* NiCu5 (P-3m1): MACE-MPA-0 (machine-learned potential) enthalpy of formation 0.0 eV/atom
* Ba2Ag (I4/mmm): DFT (PBEsol) enthalpy of formation -0.2 eV/atom
* Sr2Ga3 (Cmcm): PET-OMAD-S (machine-learned potential) enthalpy of formation -0.5 eV/atom
* Mg2Cd8S6TeSe3 (Pm): DFT (PBEsol) enthalpy of formation -0.7 eV/atom
* SrYLuF8 (C2): DFT (PBEsol) enthalpy of formation -4.1 eV/atom
* cubic lanthanum oxide: SevenNet-0 (machine-learned potential) enthalpy of formation -3.5 eV/atom; vs experiment: La2O3 (hexagonal, P-3m1): formation enthalpy -428.7 kcal/mol, or -3.718 eV/atom (298.15 K)
* Ti2WNi (P4/mmm): r2SCAN+rVV10 enthalpy of formation -0.2 eV/atom
* Pt2NiCu5 (R3m): optB88-vdW (remark: doubtful: it includes the strain energy of another functional's geometry) enthalpy of formation 0.0 eV/atom